DFT results

According to HSE06+rVV10 on r²SCAN+rVV10 geometries, one lead atom on an unsupported 1T-phase SnS2 monolayer with one sulfur vacancy on the upper side (relaxed adsorption geometry, approach from above, periodic sheet of 47 atoms) has an E_HOMO vs. vacuum level on the side with the atom of -5.93 eV and a LUMO energy relative to the vacuum level on the atom's side of -4.64 eV.
At the r²SCAN+rVV10 level, Hf adatom on free-standing 1L 1H-WSe2 with a WSe6 nanopore (one W and all six Se bonded to it absent) (adsorption site, 74-atom periodic sheet) shows an E_HOMO vs. vacuum level on the side with the atom of -5.32 eV and a LUMO energy relative to the vacuum level on the atom's side of -5.12 eV.